First-principles data

Within GGA-PBEsol, BaCaTa2O6 (P4/mmm) (10 GPa) is found to have a DOS near EF (about ±0.2 eV) of 0.225 states/eV per atom.